Computed values

- lanthanum niobium chromium germanide La₂NbCrGe₆ [P3̄m1]: DFT (LDA) (remark: doubtful: it includes the strain energy of another functional's geometry) energy of mixing ΔE_mix (reference states: LaCrGe₃ and LaNbGe₃, both in space group P63/mmc) -1.147 meV atom⁻¹